Simulation summary

CH3CH(CH3)CH(CH3)CH3_ads → CH3CH(CH3)C(CH3)CH3_ads + H_ads step on the Ru/Si-terminated surface of CsCl-type RuSi(110) by RPBE//rev-vdW-DF2 (remark: the barrier may be too low, as DFT didn't follow the whole path; the reactant is unbound in this method, so this means little) => forward activation barrier from the adsorbed reactant 1.85 eV
gaseous VI4⁺, cation of: vanadium tetraiodide by ωB97M-V//ωB97X-D3(BJ) => spin multiplicity of the ground state 1
gas-phase ion-pair formation e⁻ + GeMe3(StBu) → GeMe2(StBu)⁺ + CH3⁻ + e⁻ by ωB97M-V//ωB97X-D3(BJ) (remark: not checked against measurements) => thermochemical reaction threshold ΔE(0 K) 9.24 eV
gaseous ZnCl(OCH2CF3), name: chloro(2,2,2-trifluoroethoxo)zinc by ωB97M-V//ωB97X-D3(BJ) => E(cation//cation) − E(cation//neutral) -0.39 eV
monoclinic HfO2(010) between TiN(001) electrodes with 3.7 more O per nm², Hf atom (bonded to 6 O at 1.98 to 2.29 Å; bonded to the added O; 3.0 Å into the monoclinic HfO2(010) from the electrode's outer plane) at interstitial O (2.0 Å into the monoclinic HfO2(010) from the electrode's outer plane) in a stack by LAK ΔSCF on r2SCAN geometries (remark: atoms' shifts narrowly missed their lab check; one small model of the interface; includes a wider rearrangement of the stack; a final state screened by an electron from the metal, up to 1 eV under the poorly screened one; the shift's zero is unsure by a few tenths of an eV; the frozen core made Hf's shifts 21% too large in test molecules) => binding-energy shift of the Hf 4f photoelectron line from its mean position in defect-free m-HfO2(010) at 3–5.5 Å from the metal -0.36 eV
beta-Ga2O3 [#12], O vacancy, 1E20/cm3 uncharged defects at 4-coordinated O sites by PBEsol (partly with r2SCAN force constants) + T-matrix and Boltzmann transport (remark: the same calculation in r2SCAN missed its lab check; the longest shear waves are probably too slow; a lower structure may have been missed; this charge state may not be the stable one) => ⟨τph-def⁻¹⟩ at 1 THz 0.86 ns⁻¹
Al(CH3)3 adsorbed on Al-terminated θ-CuAl2(001) precovered with 1.6 acac per nm², 1.83 nm² cell, acac: acetylacetonate by rev-vdW-DF2 (remark: the surface itself rearranges) => net Bader charge of the adsorbate -0.02 e, adsorption-induced work function shift Δφ 0.40 eV, highest harmonic vibrational frequency of the adsorbate 2985 cm-1
RuAl [#221], Cl randomly substituted for Ru, defect-to-lattice-site ratio 2.8:100, corresponding to 6% of the ruthenium positions by r2SCAN on PBEsol geometries => approx. Ru share of PDOS(EF) 99 %, approx. Al share of PDOS(EF) 0.0 %, approx. Cl share of PDOS(EF) 1 %
the gas-phase dissociative electron attachment e⁻ + SiF3(hfac) → SiF2(hfac) + F⁻, hfac: hexafluoroacetylacetonato by r2SCAN-D4//ωB97X-D3(BJ) (remark: not checked against measurements) => thermochemical reaction threshold ΔE(0 K) 1.05 eV
CH3-functionalized a-SiO2 with 4.1 Si-CH3 sites per nm², Hf atom (in a molecule with no bond to the surface; bonded to 4 N) of intact adsorbed Hf(NEtMe)4, areal coverage of 0.69 per square nanometer by r2SCAN ΔSCF on r2SCAN+rVV10 geometries (remark: not checked against measurements; one small patch, and a learned potential made the glass; less sure for a transition metal in a compound) => hafnium 4f7/2 photoemission binding-energy shift ΔEb, referenced to Hf bound to 4 N in tetrakis(ethylmethylamino)hafnium gas -0.64 eV, initial-state part of the Hf 4f7/2 shift (relative to Hf bonded to 4 N in gaseous Hf(NEtMe)4) -0.09 eV, final-state (screening) part of the Hf 4f7/2 shift (relative to Hf bonded to 4 N in gaseous Hf(NEtMe)4) -0.55 eV
amorphous In2O3, In atom (bonded to 6 O; 3.54 Å from the defect) at interstitial H (charge +1; as a hydroxyl; nearest metals In at 2.6 Å, In at 2.6 Å, In at 2.6 Å, In at 3.1 Å and In at 3.5 Å) by LAK on r2SCAN geometries (remark: such values missed their lab check, which had only other elements; a learned potential made the glass) => C_Q(¹¹⁵In) 135 MHz
amorphous oxide of Ga and Zn in the atomic ratio 1:2, Ga atom (bonded to 5 O; 3.50 Å from the defect) at interstitial H (charge -1; as H on metal; nearest metals Ga at 1.6 Å, Zn at 1.8 Å, Zn at 2.8 Å, Ga at 2.9 Å and Ga at 2.9 Å) by r2SCAN meta-GGA (remark: not checked against measurements; a learned potential made the glass; usually not the lowest form at this charge; without the cell's charged background, about 0.2 eV higher per unit of positive charge; with the core hole its sign may differ) => initial-state Ga 1s core-level binding energy shift relative to the Ga average in the defect-free film 0.16 eV, initial-state Ga 1s core-level binding energy shift relative to the same atom in the defect-free structure 0.01 eV
gaseous ReCl5, name: rhenium pentachloride by ωB97X-D3(BJ) => shortest distance from the central rhenium atom to a ligand chlorine atom 2.198 Å, longest Re–Cl distance from the central atom to a ligand 2.293 Å, smallest Cl–Re–Cl bond angle 90 °, maximum bond angle θ(Cl-Re-Cl) 180 °
bare Mo(110), As atom (bonded to 3 H, and to Mo of the surface) of intact adsorbed AsH3, coverage 0.89 per nm² by r2SCAN ΔSCF on r2SCAN+rVV10 geometries (remark: its lab check passed, but had no case like this; its calibration, in a metal, may not carry over; at best metastable, as a reacted form is lower) => As 3d5/2 binding energy (referenced to the Fermi level, calibrated to one measured line) 42.50 eV
SiO2/GaN(1-100), model's 64 N atoms bonded to four Ga in the GaN in a stack by PBEsol on HSE06 geometries (remark: atoms' shifts narrowly missed their lab check; one small model of the interface) => average initial-state nitrogen 1s core-level binding energy shift with respect to the mean line position within the GaN -0.03 eV, min. initial-state N 1s CLS (vs. GaN interior average) -0.34 eV, maximum initial-state chemical shift of the N 1s binding energy from its average inside the GaN 0.15 eV
gaseous CH3, name: methyl radical by CCSD(T)//ωB97X-D3(BJ) (remark: not checked against measurements) => vertical ionization energy 9.77 eV, vertical detachment energy of the anion 0.38 eV